DFT results

r2SCAN+rVV10 predicts that the reaction [C2H3O2]* + Hf(NO3)4 → NO3* + [C2H3O2]Hf(NO3)3 at a full inhibitor layer of acetic acid (bound by AcOH + OH* → C2H3O2* + H2O; 3.4 per nm²) on amorphous SiO2 with 4.1 OH/nm² (1.45 nm² surface unit cell) (remark: an unconfirmed saddle; one patch of a glass that a learned potential made; the slab has a lower form) has a Bader charge on the reacting Si atom in the transition state of 3.33 e and a Bader charge on the reacting Hf atom in the transition state of 2.72 e.